Simulation summary

When tetragonal MoIr3Pt4 in I4/mmm, no. 139 is calculated with PET-OMat-S (machine-learned potential), the lowest optical phonon at the zone centre (negative if imaginary) is 85.01 cm⁻¹. We ran PET-OMat-S (machine-learned potential) on tetragonal CaFePdSi2 in I-4m2, no. 119 and found that its lowest optical phonon at the zone centre (negative if imaginary) is 172.5 cm⁻¹. We ran r2SCAN on Na2CdSnSSe3 in Cm and found that its lowest optical phonon at the zone centre (negative if imaginary) is 43.74 cm⁻¹. When orthorhombic Co2Pt6Ni in Fmmm, no. 69 is calculated with EAM (force field), the lowest optical phonon at the zone centre (negative if imaginary) is 84.84 cm⁻¹. We ran SevenNet-l3i5 (machine-learned potential) on cubic CrZn12 in Im-3, no. 204 (remark: not the ground state) and found that its lowest optical phonon at the zone centre (negative if imaginary) is 58.97 cm⁻¹. When tetragonal VAg5Zn4 in P4/mmm, no. 123 is calculated with PBEsol, the lowest optical phonon at the zone centre (negative if imaginary) is 41.86 cm⁻¹. We ran HSE06 on Zr3TiC2Sn2 in P3m1 and found that its lowest optical phonon at the zone centre (negative if imaginary) is 68.88 cm⁻¹. When tetragonal HfCo4Ge3 in I4/mmm, no. 139 is calculated with r2SCAN (remark: doubtful: it relaxed to a cell whose proportions differ from the given one's by over 8%), the lowest optical phonon at the zone centre (negative if imaginary) is 106.3 cm⁻¹.